Simulation summary

cubic Ag3Sb (Pm-3m) (under 10 GPa pressure) was studied in DFT-LDA, where its calculated energy gap equals 0.00 eV. In the lab, Ag3Sb (phase not stated) at ambient pressure shows a band gap of 0 eV (metallic, no gap).
tetragonal HfMoC2 (P4/mmm) (at the lattice parameters of TaMoC2) was studied in DFT (PBEsol), where its calculated energy gap equals 0.00 eV.
Within GW (G0W0@LDA), hexagonal WS2 (tungsten(IV) sulfide) (P6_3/mmc) (-2.4% biaxial strain parallel to (0001)) is found to have a calculated energy gap of 1.41 eV. Experiment gives unstrained WS2 (2H, P63/mmc) a band gap of 1.35 eV (bulk).
Within DFT (PBE), monoclinic HgZn7SeTe7 (Pm) (-2% [001] uniaxial strain) is found to have a calculated energy gap of 0.53 eV.
Within HSE06@PBE, monoclinic InGa2Al2As5 (Cm) (+2% [010] uniaxial strain) is found to have a calculated energy gap of 1.11 eV.
Within DFT (PBEsol), rhombohedral AsRuO3 (R3m) (-0.8% biaxial strain parallel to (0001)) is found to have a calculated energy gap of 0.00 eV.
Within r2SCAN meta-GGA, tetragonal Ge2ZrSiN4 (I-4) is found to have a calculated energy gap of 0.00 eV.
Within DFT (PBE), rhombohedral WPt (R-3m) is found to have a calculated energy gap of 0.00 eV.
Within DFT-LDA, GaAlAs2 (Cm) is found to have a calculated energy gap of 0.97 eV.
Within GFN1-xTB (tight binding), an isolated sheet of Mo2S3Se (in-plane strain: +1.2%, biaxial) is found to have a calculated energy gap of 1.07 eV.
Within optB88-vdW, Mn3FeSi4 (R3) is found to have a calculated energy gap of 0.00 eV.
hexagonal GeSe (germanium(II) selenide) (P6_3mc) was studied in HSE06 hybrid DFT, where its calculated energy gap equals 1.30 eV. In experiments on GeSe (orthorhombic, Pnma), the band gap is 1.16 eV.
orthorhombic Si2GeO6 (C222) ((001) in-plane biaxial strain of +2%, no out-of-plane cell relaxation) was studied in HSE06@PBE, where its calculated energy gap equals 6.39 eV.
α-quartz germanium(IV) oxide was studied in HSE06 hybrid DFT, where its calculated energy gap equals 5.35 eV. As measured, it has a band gap of 6.6 eV (hexagonal, quartz type).
rhombohedral Al2PBi (R3m) was studied in r2SCAN meta-GGA (remark: doubtful: so small a gap may close between the k-points), where its calculated energy gap equals 0.09 eV.
cubic perovskite KZnF3 (Pm-3m) (-2.4% uniaxial strain along [001], other dimensions held) was studied in HSE06 hybrid DFT (remark: doubtful: the step to a band edge, which was taken from another method's bands, may not hold here), where its calculated energy gap equals 6.04 eV.